Task: estimate the DFT (r2SCAN) result for cleavage through a sheet of Ge on Si sites in the (111) plane of cobalt disilicide (space group Fm-3m, No. 225) (CaF2-type structure, Ge areal density 2.05 nm⁻² or 1 per 4 in-plane primitive cells, neutral supercell, cut between layers spaced 1.53 Å, Si outermost on both faces).
Answer: tensile stress across the cleavage plane when rigidly opened by 2.2 Å 2.01 GPa

Q: What does DFT (r2SCAN) give for cleavage through a sheet of Co on Ru sites in the (0001) plane of ruthenium metal (space group P63/mmc, No. 194) (Co coverage 5.26 atoms nm⁻² or 1 per 3 primitive 1×1 cells, no net cell charge, cleavage through a 2.13 Å interlayer gap)?
A: The tensile stress across the cleavage plane when rigidly opened by 2.2 Å is 6.97 GPa.

Task: estimate the DFT (r2SCAN) result for cleavage on the (101) plane of BTO (space group P4mm, No. 99) (tetragonal perovskite structure, cleaved between planes 0.05 Å apart, O-terminated on both sides) (remark: in r2SCAN the structure is unstable, or nearly so, even before it's strained).
Answer: tensile stress across the cleavage plane when rigidly opened by 1.4 Å 15.0 GPa, tensile stress across the cleavage plane when rigidly opened by 1.9 Å 9.40 GPa, tensile stress across the cleavage plane when rigidly opened by 2.6 Å 4.05 GPa and tensile stress across the cleavage plane when rigidly opened by 3.6 Å 1.18 GPa

Task: estimate the DFT (r2SCAN) result for cleavage through a sheet of Ta on Ti sites in the (100) plane of titanium mononitride (space group Fm-3m, No. 225) (2.79 Ta/nm² (1 per 4 in-plane primitive cells), charge-neutral cell, cleaved between planes 2.12 Å apart, Ti and N in the outermost layer of both faces).
Answer: tensile stress across the cleavage plane when rigidly opened by 2.2 Å 2.52 GPa